DFT results

Task: estimate the r2SCAN meta-GGA result for the Mn-Ni compound Mn₃Ni₅ [Cmmm].
Answer: rms electron velocity at the Fermi level 3.03 10⁵ m/s, ħω_p,a 3.29 eV, unscreened plasma frequency along b 3.74 eV and unscreened plasma frequency along c 3.79 eV

Q: What does r2SCAN meta-GGA give for B2 ScAl?
A: The rms electron velocity at the Fermi level is 5.25 10⁵ m/s, the ħω_p,a is 3.67 eV, the unscreened plasma frequency along b is 3.67 eV and the unscreened plasma frequency along c is 3.67 eV.

Q: What does r2SCAN meta-GGA give for the Ti-Nb-Al compound TiNbAl₂ [I4/mmm]?
A: The rms electron velocity at the Fermi level is 4.79 10⁵ m/s, the ħω_p,a is 4.67 eV, the unscreened plasma frequency along b is 4.67 eV and the unscreened plasma frequency along c is 4.98 eV.

Task: estimate the r2SCAN meta-GGA result for the Fe-Co-Al compound Fe₇Co₈Al [Pm3̄m].
Answer: rms electron velocity at the Fermi level 7.81 10⁵ m/s, ħω_p,a 5.70 eV, unscreened plasma frequency along b 5.70 eV and unscreened plasma frequency along c 5.70 eV

Q: What does r2SCAN meta-GGA give for the Ta-Mn-Al compound Ta₂MnAl₃ [R3̄m]?
A: The rms electron velocity at the Fermi level is 2.29 10⁵ m/s, the ħω_p,a is 2.06 eV, the unscreened plasma frequency along b is 2.06 eV and the unscreened plasma frequency along c is 2.23 eV.

Q: What does r2SCAN meta-GGA give for Lu2Ir3Al9 [Cmcm]?
A: The rms electron velocity at the Fermi level is 4.98 10⁵ m/s, the ħω_p,a is 3.98 eV, the unscreened plasma frequency along b is 3.77 eV and the unscreened plasma frequency along c is 2.38 eV.

Q: What does r2SCAN meta-GGA give for the Ta-W-Ni compound Ta₃W₂Ni₄ [R3̄m]?
A: The rms electron velocity at the Fermi level is 1.74 10⁵ m/s, the ħω_p,a is 1.98 eV, the unscreened plasma frequency along b is 1.98 eV and the unscreened plasma frequency along c is 2.50 eV.

Task: estimate the r2SCAN meta-GGA result for L12 MnNi₃ [Pm3̄m].
Answer: rms electron velocity at the Fermi level 5.79 10⁵ m/s, ħω_p,a 5.90 eV, unscreened plasma frequency along b 5.90 eV and unscreened plasma frequency along c 5.90 eV

Q: What does r2SCAN meta-GGA give for the Hf-Ni-Cu compound HfNi₃Cu₂ [R3m]?
A: The rms electron velocity at the Fermi level is 3.47 10⁵ m/s.

Q: What does r2SCAN meta-GGA give for B33 HfNi?
A: The rms electron velocity at the Fermi level is 4.06 10⁵ m/s, the ħω_p,a is 4.23 eV, the unscreened plasma frequency along b is 3.70 eV and the unscreened plasma frequency along c is 3.56 eV.

Task: estimate the r2SCAN meta-GGA result for the Y-Co compound YCo [Pm3̄m].
Answer: rms electron velocity at the Fermi level 4.44 10⁵ m/s, ħω_p,a 3.31 eV, unscreened plasma frequency along b 3.31 eV and unscreened plasma frequency along c 3.31 eV

Task: estimate the r2SCAN meta-GGA result for Ni2ZrSn [Fm-3m].
Answer: rms electron velocity at the Fermi level 4.38 10⁵ m/s, ħω_p,a 4.00 eV, unscreened plasma frequency along b 4.00 eV and unscreened plasma frequency along c 4.00 eV

Task: estimate the r2SCAN meta-GGA result for β-MoGe₂ [I4/mmm].
Answer: rms electron velocity at the Fermi level 5.14 10⁵ m/s, ħω_p,a 2.01 eV, unscreened plasma frequency along b 2.01 eV and unscreened plasma frequency along c 2.57 eV

Q: What does r2SCAN meta-GGA give for CsCl-type ScRh?
A: The rms electron velocity at the Fermi level is 6.99 10⁵ m/s, the ħω_p,a is 4.55 eV, the unscreened plasma frequency along b is 4.55 eV and the unscreened plasma frequency along c is 4.55 eV.

Q: What does r2SCAN meta-GGA give for the Co-Ni-Pt-Al compound Co₄Ni₄PtAl [Cmmm]?
A: The rms electron velocity at the Fermi level is 3.73 10⁵ m/s, the ħω_p,a is 4.87 eV, the unscreened plasma frequency along b is 3.89 eV and the unscreened plasma frequency along c is 4.76 eV.

Q: What does r2SCAN meta-GGA give for W3MoAl8 [C222]?
A: The rms electron velocity at the Fermi level is 4.06 10⁵ m/s, the ħω_p,a is 3.48 eV, the unscreened plasma frequency along b is 3.55 eV and the unscreened plasma frequency along c is 3.22 eV.

Q: What does r2SCAN meta-GGA give for ruthenium silicide (Ru₃Si) [P4/mmm]?
A: The rms electron velocity at the Fermi level is 5.28 10⁵ m/s, the ħω_p,a is 6.28 eV, the unscreened plasma frequency along b is 6.28 eV and the unscreened plasma frequency along c is 4.93 eV.

Task: estimate the r2SCAN meta-GGA result for cubic Laves phase HfCo₂.
Answer: rms electron velocity at the Fermi level 3.61 10⁵ m/s, ħω_p,a 3.25 eV, unscreened plasma frequency along b 3.25 eV and unscreened plasma frequency along c 3.25 eV

Q: What does r2SCAN meta-GGA give for ZrNi4Cu [F-43m]?
A: The rms electron velocity at the Fermi level is 3.44 10⁵ m/s, the ħω_p,a is 3.81 eV, the unscreened plasma frequency along b is 3.81 eV and the unscreened plasma frequency along c is 3.81 eV.

Q: What does r2SCAN meta-GGA give for the Zr-Ni-Sn compound ZrNi₄Sn [F4̄3m]?
A: The rms electron velocity at the Fermi level is 2.15 10⁵ m/s, the ħω_p,a is 2.77 eV, the unscreened plasma frequency along b is 2.77 eV and the unscreened plasma frequency along c is 2.77 eV.

Q: What does r2SCAN meta-GGA give for NiSi [Pmmn]?
A: The rms electron velocity at the Fermi level is 6.61 10⁵ m/s, the ħω_p,a is 4.92 eV, the unscreened plasma frequency along b is 4.79 eV and the unscreened plasma frequency along c is 5.40 eV.

Q: What does r2SCAN meta-GGA give for the Ta-Os-Al compound Ta₂OsAl₃ [P6₃/mmc]?
A: The rms electron velocity at the Fermi level is 3.59 10⁵ m/s, the ħω_p,a is 3.44 eV, the unscreened plasma frequency along b is 3.44 eV and the unscreened plasma frequency along c is 3.58 eV.

Task: estimate the r2SCAN meta-GGA result for cobalt aluminum silicide (Co₃AlSi₅) [Imm2].
Answer: rms electron velocity at the Fermi level 6.17 10⁵ m/s, ħω_p,a 6.47 eV, unscreened plasma frequency along b 6.09 eV and unscreened plasma frequency along c 5.02 eV

Task: estimate the r2SCAN meta-GGA result for the Mo-Ir compound MoIr₂ [P2₁/m].
Answer: rms electron velocity at the Fermi level 4.64 10⁵ m/s, ħω_p,a 4.57 eV, unscreened plasma frequency along b 3.95 eV and unscreened plasma frequency along c 3.67 eV